Simulation summary

Compound	System	Method	Remark	Result
Mo_Nb substitutional defect in amorphous Ni₆₀Nb₄₀	arithmetic mean over sites	r²SCAN	a learned potential made the glass	Bader charge of Mo 0.12 e; Bader volume of Mo 16.6 Å³; magnetic moment of Mo 0.0 μB; distance from Mo to its nearest atom 2.62 Å
the reaction W(C6H6)* → W(cyclo[CCHCHCHCHCH])* + H* on Si-terminated tetragonal WSi2(112)	-	optB88-vdW//rev-vdW-DF2	the same calculation in rev-vdW-DF2 missed its lab check	activation barrier from the adsorbed reactant 1.80 eV
Si₀.₅Ge₀.₅(100) 2×1 with a single F bonded to each dimer atom	etch step (*Si)SiF3 + F(g) → *Si• + SiF4(g) (F• breaking the last Si-Si back bond; once the site has reacted with 2 F2), Si site, starting bond distances to F/F/F/Si = 1.56/1.59/1.60/2.34 Å, 1.22 nm² cell	RPBE//r2SCAN+rVV10	not checked against measurements; one random arrangement of the alloy	reaction energy (from the separated reactants to the separated products) -4.93 eV
amorphous In-Ga-Zn oxide (In:Ga:Zn = 2:1:1)	O atom (bonded to 1 In, 1 Ga and 1 Zn; 2.77 Å from the defect) at an O vacancy holding two H (charge 0; as two H on metals; the missing O was bonded to 1 In, 1 Ga and 1 Zn; nearest metals Zn at 1.5 Å, Ga at 2.0 Å, In at 2.2 Å, Ga at 2.8 Å and Zn at 3.7 Å)	LAK on r2SCAN geometries	such values missed their lab check; a learned potential made the glass	quadrupole coupling C_Q of ¹⁷O 3.54 MHz